DFT results

Task: estimate the r2SCAN result for Hf<sub>2</sub>GaN (hafnium gallium nitride) (P6<sub>3</sub>/mmc).
Answer: volume 15.4 Å³ per atom